DFT results

According to DD-PBE0 on HSE06 geometries, a tungsten atom occupying a hafnium lattice site adjacent to an yttrium atom occupying a hafnium lattice site in baddeleyite-type hafnium(IV) oxide (charge 0, spin 1/2, about C1 symmetry, nucleus: O with 1 W at 1.93 Å and 2 Hf at 2.16 to 2.17 Å, 1.93 Å from the atom with the most spin) has an isotropic hyperfine parameter a for ¹⁷O of 3.51 MHz, an anisotropic part b of the ¹⁷O hyperfine interaction (A∥ = a_iso + 2b) of -5.51 MHz and a Voronoi atomic spin population ρ of 0.029 electrons.
At the PBEsol on HSE06 geometries level, a niobium atom occupying a gallium lattice site in beta-gallium sesquioxide (space group C2/m, no. 12) (charge +1, spin 1/2, on the Ga site with 6 O at a mean 2.00 Å, about Cs symmetry, nucleus: O with 2 Ga at 1.88 Å and 1 Nb at 1.97 Å, 1.97 Å from the atom with the most spin) shows an isotropic hyperfine parameter a for ¹⁷O of 2.60 MHz, an anisotropic part b of the ¹⁷O hyperfine interaction (A∥ = a_iso + 2b) of 1.28 MHz, a ¹⁷O quadrupolar coupling constant CQ of 3.98 MHz and a Voronoi atomic spin population ρ of -0.002 electrons.